Simulation summary

rVV10 run on ZrSSe (Pmn21), 2D slab, 2-layer slab (remark: doubtful) finished: E_vac − E_CBM = 5.31 eV
revPBE0 run on Cs2MgBrCl3 (Immm) finished: computed E_gap = 6.33 eV